[r2SCAN+U] Mg4Mo2O9 [C2/c, no. 15]: total magnetic moment per atom = 0.1 μ_B/atom
[DFT (r2SCAN)] ZnBeS2 [I-42d]: electron eff. mass (ab plane) = 0.33 mₑ, conduction-band effective mass along c = 0.80 mₑ
[DFT (r2SCAN)] LuNi4B [P6/mmm, no. 191]: width of the energy range where the principal components of Re ε differ in sign = 0.00 eV, average interband ε₂ between 800 and 2500 nm = 47
[DFT (r2SCAN)] La5Pd2Au5 [C2/m, no. 12]: theoretical band-gap energy = 0.0 eV
[r2SCAN+U] CsLaCoO4 [P2_1/m, no. 11]: density of states effective mass for electrons = 15 mₑ, 300 K effective density of conduction-band states N_C = 1.4e+21 cm⁻³, splitting between the lowest CB and the next like-spin CB = 0.00 eV, hole mass = 49 mₑ, valence band DOS mass = 20 mₑ, effective density of states in the valence band at 300 K = 2.2e+21 cm⁻³
[r2SCAN+rVV10] C14H14INO [P21]: zz component of the O electric-field-gradient tensor in its principal axis system = -17.5 ×10²¹ V/m², EFG asymmetry parameter η at the O site = 0.31, magnitude of the O quadrupole coupling constant = 10.8 MHz, highest nuclear quadrupole resonance frequency of oxygen = 3.19 MHz, zz component of the N electric-field-gradient tensor in its principal axis system = -5.87 ×10²¹ V/m², EFG asymmetry parameter η at the N site = 0.37
[DFT (r2SCAN)] orthorhombic Ba2ErCu3O7: total magnetic moment without the 4f contribution = 0.00 μB per formula unit
[DFT (r2SCAN)] Ba4Nb3O10 [I4/mmm, no. 139]: density of electronic states at ε_F = 0.26 per eV per atom
[DFT (r2SCAN)] Mg2NiRh [P4/mmm, no. 123]: magnitude of the Ni quadrupole coupling constant = 3.88 MHz, highest nuclear quadrupole resonance frequency of nickel = 1.94 MHz, zz component of the Rh electric-field-gradient tensor in its principal axis system = -2.23 ×10²¹ V/m², EFG asymmetry parameter η at the Rh site = 0.00
[DFT (r2SCAN)] CrNi3Pt4 [I4/mmm, no. 139]: shortest Ni–Pt bond length = 2.61 Å, shortest Cr–Pt bond length = 2.66 Å
[DFT (r2SCAN)] MgZrPtCu [F-43m, no. 216]: density of electronic states at ε_F = 0.61 per eV per atom
[DFT (r2SCAN)] Y2Zn3Sn [Fmmm]: spin contribution to the total magnetic moment with SOC = 0.39 μB per formula unit